Computed values

[OFR2] Co2FeSi2 [Pmma, No. 51]: net moment = 0.4 μB per atom
[PBEsol] UAsTe [P4/nmm], (100) surface, 6.1 Å film: net moment = 0.8 μB per atom
[HISS] Al2MnO8W(010) surface [Cmmm, No. 65], 9.7 Å film: net moment = 0.2 μB per atom
[HSE12] CFe2MnSc [P4/mmm, No. 123]: net moment = 1.6 μB per atom
[LDA] CrGaSe3 [P21/m, No. 11], nanosheet, 2 layers: net moment = 0.6 μB per atom
[HISS] Fe3Ir(100) surface [Pmmn, No. 59], 6.0 Å film: net moment = 2.6 μB per atom
[HSE06] TaGeSb, (100) film, about 7 Å thick (on the ordered crystal's own axes), with V for the outermost Ta: net moment = 0.3 μB per atom
[LDA] Cs2O4Rb2Rh [Cm, No. 8] (remark: doubtful: the run may have ended in a false, metastable or unconverged electronic or spin state): net moment = 0.0 μB per atom